Re migration by the vacancy mechanism in TiAl3 (I4/mmm) (starting from Re on Al's site and a vacancy of Al, whose lowest pair has Re moved to Ti's site) was studied in optB86b-vdW on r²SCAN geometries (remark: not checked against measurements; activation energies built on it missed their lab check), where its migration energy in the (001) plane equals 1.50 eV, its upper bound on the migration barrier for three-dimensional diffusion equals 2.01 eV and its highest transition-state energy among the impurity hops, referenced to the ground-state impurity–vacancy complex equals 1.50 eV. Within r2SCAN meta-GGA, SiC (polytype 4H, P63mc) with 3.8×10²⁰ cm⁻³ of Te impurities at 0.781% occupancy of the C sublattice (dopants neutral and periodically repeated, site with 4 Si nearest neighbours (hexagonal), cell held at the undoped r2SCAN lattice, Wyckoff site symmetry m, SOC off) (remark: not checked against measurements; another form is close in energy, and other methods may prefer it) is found to have a shift of the lowest split CBM level upon doping of -0.806 eV, a lowest-sublevel spectral weight of the split conduction band minimum (CBM) of 9 %, an energy shift on doping of the second-lowest component of the split conduction band minimum of -0.064 eV, a spectral weight carried by the second-lowest level arising from the conduction-band-edge splitting of 18 %, a doping-induced shift of the third-lowest sublevel of the split conduction band edge of -0.015 eV and a spectral weight of level 3 (third-lowest in energy) of the split conduction band edge of 63 %. Interstitial silver diffusion in niobium metal (Im-3m) was studied in PBEsol on r²SCAN geometries (remark: not checked against measurements; activation energies built on it missed their lab check), where its migration barrier in all three dimensions equals 0.20 eV. Within rev-vdW-DF2, Ni(iPr-amd)2 adsorbed on Ni/Si-terminated NiSi(111) precovered with 0.6 iPr-amd per nm² (1.54 nm² cell, iPr-amd: N,N'-diisopropylacetamidinate) (remark: this method missed its lab check on clean surfaces; the surface itself rearranges) is found to have an adsorption energy, with more negative values meaning stronger binding of -2.50 eV. Within r2SCAN meta-GGA, one additional N atom incorporated in an amorphous Ru$_{70}$Ta$_{30}$ matrix (in one cell, at the most stable site, with nearby atoms Ta 2.00, Ta 2.03, Ta 2.05, Ru 2.21, Ru 2.29 Å away) (remark: a most stable site has a host atom moved to another place, and a lower one may have been missed; a learned potential made the glass) is found to have a nitrogen vibrational wavenumber in the fixed host (lowest of three modes) of 307 cm^-1, a N vibrational frequency (host atoms fixed, middle of three modes) of 558 cm^-1 and a frequency of the highest of three localized N vibrations with the host held fixed of 615 cm^-1. One CO2 molecule in TiSi$_{2}$O$_{6}$ in the amorphous state (guest in the most stable position of one cell, its centre 3.13 Å from the nearest atom of the empty glass, nearest guest–host pair O–Ti at 2.54 Å) was studied in r²SCAN+rVV10 (remark: not checked against measurements; a learned potential made the glass; for the intact gas, which may also react with the glass), where its dissolution energy (referenced to the free gas, negative if favorable) equals -0.62 eV and its solution-energy zero-point correction ΔE$_{ZPE}$ equals 0.03 eV. the gas-phase ligand exchange SnCl4 + BBr3 → SnBrCl3 + BBr2Cl was studied in CCSD(T)//ωB97X-D3(BJ) (remark: not checked against measurements; part of the path wasn't followed, so the barrier may be higher; its basis overbinds saddles with such heavy atoms, so the barrier is probably too low), where its ΔH‡ (298 K, singlet, vs. separated reactants) equals 45.7 kJ mol⁻¹. The band of the rock of CH3 bonded to N (the 2nd highest in wavenumber of 4 such; one mode per cell) at the reacting site after the step SiMe2(NMe2)2 → SiMe2(NMe2)* + NMe2* on adsorbate-free α-Al$_{2}$O$_{3}$(0001) (cell area 1.4 nm²) was studied in r²SCAN+rVV10 (remark: such values missed their lab check in r2SCAN+rVV10; other bonds also changed, which the equation doesn't show; the product may have lower forms), where its ω$_{harm}$ equals 1243 cm^-1. Within HSE06 on r²SCAN+rVV10 geometries, a free-standing (100) film of 2 cation layers cut from α-PbO2-type (Pbcn) GeO2 (indexed on a 4.3 × 5.3 × 4.8 Å cell, bare) (remark: not checked against measurements; the film left that phase as it relaxed, and what it became depends on the search; the k-mesh can miss a band edge) is found to have an average ionization potential of the two surfaces of 9.36 eV, an electron affinity referenced to the mean vacuum level of the two surfaces of 5.41 eV and a calculated energy band gap (counting any surface states) of 3.95 eV. Within DD-RSH-CAM, Te on P's site in In4AsP3 (P-43m) (an ordered alloy) (remark: this method missed its lab check) is found to have a max. stable charge state q of 1 e and a lowest stable charge state of 0.00 e. Within r²SCAN with HSE06 band edges, Er on Zn's site in MgZn3Se4 (P-43m) (an ordered alloy, in the growth that favours it most, with chemical potentials relative to the elements of -2.82 eV for Er and 0 eV for Zn) (remark: the guest's 4f shell is frozen; not checked against measurements) is found to have a formation energy at the VBM for charge state +1 of -0.53 eV, a formation energy at the VBM for charge state -1 of 5.20 eV and a formation energy ΔE$_{f}$ with the Fermi level at the center of the bandgap of 0.79 eV. Within transition-state theory on HSE06-D3(BJ)//r²SCAN+rVV10 with a CCSD(T) cluster correction, the reaction O-SiH3* + glycol → O-SiH2(OCH2CH2OH)* + H2 (co-reactant's ligand exchange; following O-H* + SiH3(NiPr2) → O-SiH3* + HNiPr2; the grafted Si is bonded to one O of the surface) on α-cristobalite SiO2(101) with 4.9 single silanols per nm² (1.63 nm² cell) (remark: r2SCAN+rVV10 missed its lab check on barriers; a higher saddle may lie on the way) is found to have a base-10 log of the elementary-step rate constant, in s⁻¹, from the adsorbed initial state at 300 °C of -1.8 and a base-10 log of the elementary-step rate constant, in s⁻¹, from the adsorbed initial state at 400 °C of 0.2. Within r2SCAN meta-GGA, Be-doped polar orthorhombic HfO$_{2}$ (Pca2₁) with Be on 3.12% of cation sites and charge-compensating vacancies on 1.56% of O sites (ε = 0% (biaxial), (111) film, Hf$_{31}$BeO$_{63}$ SQS supercell, uniform P reversal, spacer and polar layers trading places) (remark: the same calculation in r2SCAN+rVV10 missed its lab check; another path to the same state is lower; real films switch at far lower fields) is found to have an intrinsic coercive field from the maximum slope of the switching path, forward of 14.0 MV/cm and a theoretical intrinsic coercivity from the steepest slope of the polarization-reversal path, backward of 14.1 MV/cm. Within harmonic transition-state theory on rev-vdW-DF2, Mo((CH$_{3}$)$_{3}$CN)2(N(CH$_{3}$)$_{2}$)2* → Mo((CH$_{3}$)$_{3}$CN)2(N(CH$_{3}$)$_{2}$)* + N(CH$_{3}$)$_{2}$* on Mo(321) at an O precoverage of 7.8 nm⁻² (surface cell area 1.67 nm²) (remark: this method missed its lab check on clean surfaces' barriers; the layer rearranges into a higher form than its reference, and a lower one may exist; it may split as it lands; may be too fast, as any rise to the separated fragments isn't counted) is found to have a log10(k$_{1}$/s⁻¹), forward step, T = 200 °C of 7.2, a log10(k$_{1}$/s⁻¹), forward step, T = 300 °C of 8.2 and a log10(k$_{1}$/s⁻¹), forward step, T = 400 °C of 9.0. Manganese substituting for gallium (Mn$_{\mathrm{Ga}}$) in monoclinic gallia (octahedral Ga site, charge state +1, 3 unpaired electrons, no free-carrier scattering, 1×10²⁰ cm⁻³) was studied in r²SCAN + T-matrix and Boltzmann transport (remark: this method missed its lab check on dopants that give free carriers; the defect's scattering is probably a little low; leaves out scattering by the defect's spin or reorientation; the longest shear waves are probably too slow), where its average inverse relaxation time for phonon-defect scattering at 1 THz equals 0.065 ns⁻¹. Within r2SCAN meta-GGA, an O atom (neighbours Ga at 1.86 Å (which has 4 O), Ga at 1.94 Å (4 O), Zn at 2.10 Å (4 O), Zn at 2.25 Å (5 O); 2.4 Å from the defect) at an O vacancy holding one H (charge +1; as H on metal; the missing O was bonded to 1 Ga and 2 Zn; nearest metals Zn at 2.0 Å, Ga at 2.1 Å, Zn at 2.3 Å, Ga at 2.9 Å and Ga at 3.2 Å) in amorphous ternary oxide containing gallium and zinc in a mole ratio of 1 to 1 (remark: not checked against measurements; a learned potential made the glass; without the cell's charged background, about 0.2 eV higher per unit of positive charge; with the core hole its sign may differ) is found to have an initial-state O 1s binding energy relative to the average for oxygen in the defect-free film of 0.38 eV and a ΔE$_{B}$(O 1s, initial state) with respect to the same site in the defect-free cell of 0.76 eV. Within r²SCAN+rVV10, wurtzite AlN co-doped with Mg (16.7% of cation sites) and Hf (16.7% of cation sites) (biaxially strained (+3%) (0001) film, single Al$_{32}$Mg$_{8}$Hf$_{8}$N$_{48}$ SQS, coherent polarization reversal through the layered hexagonal phase) (remark: not checked against measurements) is found to have an energy barrier to polarisation reversal, ΔE$_{b}$ of 84.2 meV per formula unit, an energy of the switched state relative to the initial state, with the dopant sites unchanged of -6.0 meV per formula unit and a c-axis spontaneous polarization, half the polarization change on switching of 95.0 μC/cm². Within r2SCAN meta-GGA, an O atom (bonded to 2 In and 1 Ga; 3.10 Å from the defect) at an O vacancy holding one H (charge +1; as H on metal; the missing O was bonded to 3 In; nearest metals In at 2.2 Å, In at 2.5 Å, In at 2.6 Å, In at 2.8 Å and Ga at 3.0 Å) in amorphous In-Ga oxide (In:Ga = 3:1) (remark: such values missed their lab check; a learned potential made the glass) is found to have a ¹⁷O quadrupolar coupling constant C_Q of 6.14 MHz and a quadrupolar asymmetry of 0.20. A Si atom (bonded to 4 O at 1.60 to 1.62 Å; 3.4 Å from the defect's centre; 4.1 Å into the amorphous SiO2 from the interface) at interstitial H (charge +1; 3.3 Å into the amorphous SiO2 from the interface) in a stack of amorphous Al2O3 on amorphous SiO2 was studied in PBEsol ΔSCF on HSE06 geometries (remark: atoms' shifts narrowly missed their lab check; one small model of the interface; the frozen core made Si's shifts 12% too large in test molecules), where its Si 2p chemical shift from the average binding energy in the bulk-like region of the amorphous SiO$_{2}$ in the absence of the defect equals 0.74 eV, its initial-state (IS) core-level shift ΔE$_{IS}$ of Si 2p, with the mean binding energy inside the defect-free amorphous SiO$_{2}$ taken as zero equals 0.79 eV and its final-state shift ΔE$_{FS}$(Si 2p) vs. the mean line inside a-SiO$_{2}$ without the defect equals -0.05 eV. Within HISS, nitrogen substituting for oxygen (N$_{\mathrm{O}}$) in ferroelectric orthorhombic hafnium dioxide (on O bonded to 3 Hf at 2.10 Å on average, magnetization 0 μB per cell at charge +3 and 1 μB per cell at charge +2) (remark: it has rearranged away from the named sites; a lower electronic state was found; the carrier changes its orbital on the way; one vibration describes it poorly; such barriers missed their lab check, and real ones can be far lower) is found to have an activation barrier for capture of an electron at charge +3, Marcus model of 0.15 eV, a classical hole-capture energy barrier from the crossing of the configuration-coordinate curves, initial charge +2 of 0.15 eV and a Marcus barrier for valence-band hole capture by the +2 charge state of 0.14 eV. gaseous RuOBr2 (name: dibromooxoruthenium) was studied in binary-encounter-Bethe (BEB) theory on Hartree-Fock orbitals with an ωB97M-V threshold (remark: not checked against measurements; Hartree-Fock's electronic state differs from DFT's, so it's rougher; a ground state's spin is unsure), where its 10 eV total electron ionisation (EI) cross-section equals 0.0237 Å² and its 12 eV total electron ionisation (EI) cross-section equals 0.362 Å². the Re/o-HfO$_{2}$/Re stack in short circuit ((001)-oriented Pca2_1 film, (0001)-oriented metal) (abrupt-interface single-domain slab with 8 cation planes, film lattice imposed in plane on hcp Re, zero of polarization at cubic fluorite) was studied in PBEsol in Quantum ESPRESSO on r²SCAN+rVV10 geometries (remark: the same calculation in HSE06 missed its lab check; the electrode is strained by up to 5.3%), where its n-type SBH (polarization away from the interface) equals 1.28 eV, its E$_{C}$ − E$_{F}$ at the interface that the polarisation points towards equals 2.53 eV, its Φ$_{p}$ (P pointing away from the interface) equals 3.21 eV and its φ$_{Bp}$ at the interface where P points from the film into the electrode equals 1.96 eV. InMe3 adsorbed on GaN(10-10), with one NH2 on each top Ga and one H on each top N (coverage 1.01 per nm², intact) was studied in rev-vdW-DF2//r²SCAN+rVV10 (remark: not checked against measurements), where its E$_{ad}$ (negative values indicate attraction to the surface) equals -0.88 eV. Within r²SCAN+rVV10, a (100)-cut slab of alpha-PbO$_{2}$-type TiO$_{2}$ (Pbcn) with 6 cationic layers and vacuum on both sides (hkl in the 4.5 × 5.5 × 4.9 Å cell setting, 1 HF/27 Å² adsorbed on each face) (remark: not checked against measurements; sensitive to the arrangement of H; the k-mesh can miss a band edge) is found to have an EA (bulk band edge, mean of both faces) of 5.25 eV. C diffusing along the Cu(111)/TiN(111) CSL interface (N termination) (near-coincidence 4:3 cell, rotated through 30°, TiN layer under -2.4% and -2.4% in-plane strain) was studied in RPBE (remark: the same calculation in r2SCAN missed its lab check; an idealized interface), where its Q ∥ [-101] (incl. any defect formation) equals 1.02 eV, its Q ∥ [1-21] (incl. any defect formation) equals 1.02 eV, its activation energy difference relative to bulk diffusion, along the easiest direction equals -0.04 eV and its segregation-corrected activation energy difference, Q$_{gb}$ + E$_{seg}$ − Q$_{bulk}$ (easiest direction) equals -0.31 eV. The nitrogen-oxygen pair (N$_{\mathrm{i}}$–O$_{\mathrm{i}}$) in elemental silicon (net spin moment: 1 μB for charge 0, 0 μB for charge -1) was studied in HISS (remark: one charge is never the lowest (negative U)), where its configuration coordinate displacement ΔQ for the 0/-1 transition equals 2.38 amu^½ Å and its maximum atomic displacement between charge states 0 and -1 equals 0.31 Å. Within r²SCAN + T-matrix and Boltzmann transport, silicon substituting for oxygen (Si$_{\mathrm{O}}$) in IGZO (R3m) (site: O, ordered, coordinated by 1 Zn + 3 In, charge +4, Si relaxed off the lattice site, akin to an interstitial adjacent to a vacancy, no free-carrier scattering, 1e20 defects/cm³, averaged over directions) (remark: this method missed its lab check on dopants that give free carriers; the real, disordered material conducts heat much less well; rough, as an atom is too loosely held to be harmonic) is found to have a κ$_{lat}$ at 300 K with the defects modeled as pure mass disorder of 23.9 W m-1 K-1. Within r²SCAN with semicore states, an In atom (bonded to 6 O at 2.12 to 2.30 Å) in amorphous In-Ga-Zn oxide (In:Ga:Zn = 2:3:1) (defect-free, quenched sample 6) (remark: such values missed their lab check, which had only other elements; a learned potential made the glass) is found to have a quadrupole coupling constant C_Q of ¹¹⁵In of 173 MHz. The reaction Al(CH3)3(g) + H* → Al(CH3)2* + CH4(g) (exchange with a surface group; the molecule's C atom bonds to the surface group's H atom, and the rest of the molecule stays on the surface) at a surface N atom on H-covered InN(000-1) (H on three top atoms in four, 1.30 nm² cell) was studied in r²SCAN+rVV10, where its difference in zero-point energy between the transition state and the adsorbed state equals -0.13 eV, its zero-point energy correction to the transition-state energy relative to the separated reactants equals -0.06 eV, its zero-point correction to E$_{ads}$ before reaction equals 0.08 eV and its ZPE contribution to the overall reaction energy, with reactants and products both at infinite separation equals 0.01 eV. Within dielectric-dependent range-separated hybrid r²SCAN, a vacancy of S in free-standing monolayer SnS (puckered) (remark: an unsure charge correction; a charge is only barely stable; such values missed their lab check) is found to have a transition level ε(2+/+) measured from the VBM of 1.11 eV, a transition level ε(2+/+) measured down from the CBM of 1.97 eV and an ε(+2/+1) vs. vacuum of -4.56 eV. a Si vacancy near the interface of pseudomorphic Ge on Si(001) (7.5 Å into the Si from interface 1, at a site bonded to 4 Si) was studied in HISS (remark: one site in one model; the same calculation in HSE06 missed its lab check), where its effective correlation energy U for defect charge q = -1 equals 0.30 eV. single N adatom on a freestanding 1T-PtS$_{2}$ monolayer was studied in HSE06 hybrid DFT (remark: the same atoms are lower as another defect; such sites, shapes and spins missed their lab check), where its N–S bond length to the nearest neighbor (q = +1) equals 1.54 Å, its N atom height h relative to the outer atomic plane of the sheet at charge +1 equals 0.15 Å, its Bader charge of the N atom in charge state +1 equals -1.14 e, its net spin magnetic moment (q = 0) equals 1 μB, its N–S bond length to the nearest neighbor (q = 0) equals 1.57 Å and its N atom height h relative to the outer atomic plane of the sheet at charge 0 equals 0.45 Å.